amorphous In-Zn mixed oxide with a molar In-to-Zn ratio of 1:5, O atom (neighbours Zn at 1.98 Å (which has 4 O), Zn at 2.00 Å (4 O), In at 2.08 Å (5 O), In at 2.29 Å (6 O)), defect-free, quenched sample 5 by HSE06 ΔSCF on r2SCAN geometries (remark: not checked against measurements; a learned potential made the glass) -> core-level O 1s binding-energy shift (relative to its element's mean in the defect-free film) -0.19 eV
shorted metal-ferroelectric-metal structure of Pca2_1 Hf₀.₅Zr₀.₅O₂(001) with Ti-terminated TiN(111) as top and bottom electrodes, 8 cation planes thick, ordered alloy, rock-salt TiN strained to fit the film, abrupt single-domain model, polarization counted from cubic fluorite, with 1 O removed for each outermost cation at its top interface, polarized toward the top interface by TASK on r2SCAN+rVV10 geometries (remark: not checked against measurements; a band edge is near the Fermi level in r2SCAN+rVV10, so carriers may spill into the film; electrons in the film probably pin an interface's barrier; the reference film became distorted at an interface) -> shift of the top interface's electron barrier from the stoichiometric interface's -0.55 eV
BF₃ on clean β-Si₃N₄(0001), coverage 0.67 per nm², intact by r2SCAN+rVV10 (remark: the surface is metastable, as it has a lower form; at best metastable, as a reacted form is lower in r2SCAN+rVV10) -> shortest nonbonded distance from adsorbate B to surface N 3.30 Å, largest change in B-F bond length on adsorption 0.004 Å
Ge(110), with one F on each top Ge atom, etch step (*Ge)GeF3 + Br(g) → *Ge• + GeBrF3(g) (Br• breaking the last Ge-Ge back bond; once the site has reacted with 2 F2), 1.36 nm² cell by r2SCAN+rVV10 (remark: this method missed its lab check on barriers; semilocal DFT tends to lower or remove radicals' barriers; without the halogen atom's spin-orbit coupling) -> transition-state energy (relative to the separated reactants) 0.09 eV
c-BAs, Ti substitutional on B (Ti_B), net spin 0 μB at charge +1 and 1 μB at charge 0, in a metastable form at charge +1 by DFT-r2SCAN (remark: such values missed their lab check) -> emission width at 0 K (electron capture at charge +1) 0.08 eV, emission width at 0 K (hole capture at charge 0) 0.08 eV
Ge dangling bond (backed by two Ge and one Si) with added OH near the interface of SiO2 on relaxed Si0.25Ge0.75(001), 0.5 Å into the Si0.25Ge0.75 from interface 2 by DFT-HSE06 (remark: one site in one model; the passivant doesn't stay bonded at the defect; the defect moves or rebonds away from this site; its rebonding leaves an atom further out short of a bond; its depth differs with its charge; this method missed its lab check) -> isotropic Ge-73 hyperfine coupling of the atom with the most spin (charge state -1) -252.6 MHz
α-Al2O3 [R-3c], Y on Al's site next to Zn on Al's site, charge 0, spin 1/2, about C1 symmetry, nucleus: O with 3 Al at 1.87 to 1.98 Å, with the most spin by r2SCAN on HSE06 geometries -> quadrupole coupling eQVzz/h of ¹⁷O -9.09 MHz, net spin on the atom (in its Voronoi cell) 0.578 electrons
a-InGaZnO₄ (cooling rate 3 K/ps), O atom (bonded to 1 In, 2 Ga and 1 Zn; 3.80 Å from the defect) at an O vacancy (charge +2; the missing O was bonded to 1 In and 1 Ga; nearest metals In at 2.3 Å, Zn at 2.9 Å, Ga at 3.1 Å, In at 3.2 Å and In at 3.3 Å) by DFT-r2SCAN (remark: such values missed their lab check; a learned potential made the glass; includes a lasting rearrangement of the glass) -> quadrupole coupling C_Q of ¹⁷O -1.86 MHz, field-gradient asymmetry η 0.46
ZnSe [F-43m, no. 216], in tension along [111], other stresses relaxed by DFT-r2SCAN -> Young's modulus (at small strain) 102 GPa
pristine Ru(0001), O atom (bonded to H and P; one of 2 alike) of intact adsorbed BuPO3H2, coverage 0.63 per nm² by r2SCAN+rVV10 -> bond length O-H 0.99 Å, bond length O-P 1.57 Å, height above the adsorbate-free surface's top heavy atom 3.3 Å
CoAl [Pm-3m, no. 221], under a constant hydrostatic tension of 2 GPa, in shear on (110) along [001], other stresses relaxed, stress and strain counted from the hydrostatic state by DFT-r2SCAN (remark: run without spin, though a magnetic state lies lower at the highest stress) -> stiffness of the softest long-wavelength acoustic wave (at 24.5% shear strain) 6.8 GPa
aqueous conversion of [Zr(P2O7)(H2O)6] (square antiprismatic, singlet, ligand bound by 2 phosphoryl O) to [Zr(HP2O7)(OH)(H2O)4] (pentagonal bipyramidal, singlet, ligand bound by 2 phosphoryl O, protonated at phosphoryl O), balanced by liquid water; ligand, in any protonation state: pyrophosphate by LC-ωPBE-D3(BJ)/SMD//B3LYP-D4 with no outer waters (remark: not checked against measurements) -> standard Gibbs energy change at 25 °C -20.5 kJ/mol
amorphous Ga-Zn mixed oxide with a molar Ga-to-Zn ratio of 2:1, O atom (bonded to 3 Ga at 1.83 to 1.91 Å), defect-free, quenched sample 7 by HSE06 on r2SCAN geometries (remark: such values missed their lab check; a learned potential made the glass) -> quadrupole coupling C_Q of ¹⁷O 5.95 MHz
third transition state in the aqueous oxidation of the Si-H bond of SiH(NH2)2-H (a cluster model of hydrogen-rich nitride or polysilazane) by H2O2, 3 further explicit waters, etchant at 1 mol/L, multistep oxidation; at this point: Si-O forms and H transfer by ωB97M-V/SMD//B3LYP-D4 -> Si-H Wiberg bond order (bond to the leaving group) 0.83, intrinsic atomic orbital charge on the central Si 1.26 e, intrinsic atomic orbital charge on the leaving H -0.24 e, Si-O Wiberg bond order (forming bond) 0.08
m-HfO₂, La substitutional on Hf neighboring a Si substitutional on Hf (La_Hf–Si_Hf), charge -1 by DFT-r2SCAN -> Bader charge of O (mean over 2 atoms 1.4 Å from the defect's centre) -1.48 e, Bader charge of O (one atom 2.4 Å from the defect's centre) -1.49 e, Bader charge of O (mean over 2 atoms 2.7 Å from the defect's centre) -1.31 e, Bader charge of O (one atom 3.0 Å from the defect's centre, the lower in value of 2 sorts there) -1.51 e, Bader charge of O (one atom 3.0 Å from the defect's centre, the higher in value of 2 sorts there) -1.30 e, Bader charge of O (one atom 3.1 Å from the defect's centre) -1.35 e
transition state of the gas-phase ligand exchange Sc(Me-amd)3 + BH3 → ScH(Me-amd)2 + BH2N(C(CH3)(NCH3))(CH3), singlet path, step 1 of 2; Me-amd: N,N'-dimethylacetamidinate by ωB97X-D3(BJ) -> B-N distance (bond that the reaction forms) 3.12 Å, B-N Mayer bond order (bond that the reaction forms) 0.00
Nb₄N₃ [I4/mmm, no. 139], In substitutional on Nb (In_Nb), the lowest of the inequivalent sites, rich limits set by the pure elements or spontaneous vacancies, ignoring other compounds by RPBE on r2SCAN geometries (remark: not checked against measurements) -> solution energy (Nb-rich, In from bulk In) 3.52 eV, solution energy (N-rich, In from bulk In) 2.14 eV
SiH3Br adsorbed on Si-terminated HfSi(210) (axes b < c < a) by RPBE//rev-vdW-DF2 (remark: the same calculation in rev-vdW-DF2 missed its lab check; some starts fell apart, so it may be short-lived) -> adsorption energy (negative if bound) -0.82 eV, formation energy (against SiH4(g), HBr(g) and H2(g)) -1.50 eV
amorphous Ga-Zn mixed oxide with a molar Ga-to-Zn ratio of 5:1, Ga atom (bonded to 5 O; 2.73 Å from the defect) at interstitial H (charge -1; as a hydroxyl; nearest metals Ga at 2.4 Å, Ga at 2.6 Å, Ga at 2.7 Å, Zn at 3.0 Å and Ga at 3.2 Å) by DFT-r2SCAN (remark: such values missed their lab check; a learned potential made the glass; metals trap two of the electrons) -> quadrupole coupling C_Q of ⁷¹Ga 10.1 MHz, field-gradient asymmetry η 0.62
C on Si's site with added H near the interface of nitrided SiO2 on 4H-SiC(11-20), 2.3 Å into the 4H-SiC from interface 1 by DFT-HSE06 (remark: one site in one model; the passivant doesn't stay bonded at the defect; not checked against measurements) -> binding energy (positive if bound) relative to a free H atom (charge +1 before and after) 4.38 eV, binding energy (positive if bound) relative to a free H atom (charge 0 before and after) 2.37 eV, binding energy (positive if bound) relative to a free H atom (Fermi level at the VBM of 4H-SiC) 4.08 eV, binding energy (positive if bound) relative to a free H atom (Fermi level at mid-gap of 4H-SiC) 2.51 eV
reaction Ni(Me-amd)2* → Ni(CH3NC(CH3)NCH2)(Me-amd)* + H* on Ni/Si-terminated NiSi(111) precovered with 3.9 CH3 per nm², 1.54 nm² cell, Me-amd: N,N'-dimethylacetamidinate by harmonic transition-state theory on rev-vdW-DF2 (remark: this method missed its lab check on clean surfaces' barriers; the layer rearranges into a higher form than its reference, and a lower one may exist; may be too fast, as any rise to the separated fragments isn't counted) -> log10 of the forward rate constant in s⁻¹ (200 °C) 3.7, log10 of the forward rate constant in s⁻¹ (300 °C) 5.2, log10 of the forward rate constant in s⁻¹ (400 °C) 6.3, log10 of the reaction probability per collision from the gas (300 °C, if the layer doesn't block it) 0.0
O interstitial near the m-HfO₂(001)/a-SiO₂ interface, 5.2 Å into the amorphous SiO2 from interface 2, bonded to 1 O + 2 Si at charge +1, bonded to 2 Si at charge -2 by DFT-r2SCAN (remark: one site in one model; the defect moves or rebonds away from this site; not converged with the cell's size; the same calculation in HSE06 missed its lab check) -> transition level above valence band of monoclinic HfO2 (0/-2) 1.59 eV
amorphous In-Ga-Zn oxide (In:Ga:Zn = 2:3:1), O atom (bonded to 2 In, 1 Ga and 1 Zn; to 2 In and 1 Ga without the defect; 3.72 Å from the defect) at interstitial H (charge +1; as a hydroxyl; nearest metals Ga at 2.4 Å, Ga at 2.5 Å, Ga at 2.6 Å, In at 2.8 Å and Zn at 2.8 Å) by DFT-r2SCAN (remark: such values missed their lab check; a learned potential made the glass) -> quadrupole coupling C_Q of ¹⁷O 3.86 MHz, field-gradient asymmetry η 0.71
Si(111), with one H on each top Si atom, etch step (*Si)SiBr3 + HBr(g) → *SiH + SiBr4(g) (HBr breaking the last Si-Si back bond), 1.15 nm² cell by HSE06-D3(BJ)//r2SCAN+rVV10 (remark: not checked against measurements) -> adsorption energy before reaction (negative if bound) -0.28 eV, reaction energy (from the separated reactants to the separated products) -0.04 eV
amorphous Ga-Zn oxide (Ga:Zn = 1:5), Zn atom (bonded to 4 O; 3.11 Å from the defect) at an O vacancy (charge +2; the missing O was bonded to 5 Zn; nearest metals Zn at 2.3 Å, Zn at 2.3 Å, Zn at 2.4 Å, Zn at 2.6 Å and Zn at 2.7 Å) by DFT-r2SCAN (remark: such values missed their lab check; a learned potential made the glass; includes a lasting rearrangement of the glass) -> quadrupole coupling C_Q of ⁶⁷Zn 13.0 MHz, field-gradient asymmetry η 0.64
baddeleyite (ZrO₂), Ti substitutional on Zr (Ti_Zr), net spin 1 μB at charge -1 and 2 μB at charge -2 by DFT-HSE06 -> mass-weighted displacement ΔQ between the charge states (-1/-2) 1.31 amu^½ Å, largest displacement of an atom between the charge states (-1/-2) 0.12 Å
wurtzite GaN with Be on 4.17% of the cation sites and Si on 4.17% of the cation sites, stress-free, one quasi-random Ga44Be2Si2N48 cell, single domain by DFT-PBEsol (remark: the same calculation in r2SCAN+rVV10 missed its lab check) -> piezoelectric constant d33 2.5 pm/V, piezoelectric constant d31 -1.3 pm/V, piezoelectric constant d15 -2.9 pm/V, piezoelectric constant d33,f of a clamped film (along c) 1.86 pm/V
MoOCl₄ adsorbed on the I-precovered (5.6 nm⁻²), Si-terminated (112) surface of tetragonal MoSi₂, 1.24 nm² cell by rev-vdW-DF2 (remark: the surface itself rearranges; the layer rearranges into a higher form than its reference, and a lower one may exist; the search may have missed a lower arrangement of the layer) -> net Bader charge on the adsorbate -1.47 e, work function change on adsorption 0.23 eV, highest harmonic wavenumber of the adsorbate 702 cm-1
bare Al(111) surface, band of the skeletal bend at N bonded to Al and two C (mixed with the motion of the slab's own bonds; Al-N stretch of N bonded to Al and two C; one mode per cell) at the reacting site after the step Hf(NMe2)4 → Hf(NMe2)3* + NMe2*, 1.1 nm² cell by r2SCAN+rVV10 (remark: not checked against measurements; the product may have lower forms) -> infrared intensity (per cell, field normal to the surface) 0.7 km/mol
diamond (C), substitutional O neighboring substitutional Sn (O_C–Sn_C), in its lowest form at each charge by DFT-HSE06 -> lowest principal value of the elastic dipole (positive if it expands the crystal) (charge -1, Fermi level at the valence band top) 22.1 eV, middle principal value of the elastic dipole (positive if it expands the crystal) (charge -1, Fermi level at the valence band top) 62.2 eV, highest principal value of the elastic dipole (positive if it expands the crystal) (charge -1, Fermi level at the valence band top) 84.0 eV
gaseous TiCl4(PMe3), name: tetrachloro(trimethylphosphine)titanium by binary-encounter-Bethe (BEB) theory on G0W0 levels//ωB97X-D3(BJ) (remark: not checked against measurements) -> peak total electron-impact ionization cross section 30.8 Å², electron energy at the peak of the ionization cross section 68 eV
amorphous Ga-Zn mixed oxide with a molar Ga-to-Zn ratio of 1:1, Ga atom (bonded to 4 O; 3.55 Å from the defect) (the higher in coupling of 2 such) at interstitial H (charge +1; as a hydroxyl; nearest metals Zn at 2.4 Å, Ga at 2.4 Å, Zn at 2.4 Å, Ga at 2.6 Å and Zn at 3.0 Å) by HSE06 on r2SCAN geometries (remark: such values missed their lab check; a learned potential made the glass) -> quadrupole coupling C_Q of ⁷¹Ga 25.4 MHz